First-principles data

Compound & Symmetry & Theory & Remark & Energy of mixing from NbO2 and VO2 in the I41/amd structure [meV/atom] \\
\hline
Nb3VO8 & C222 & DFT (LDA) & doubtful & -6.123 \\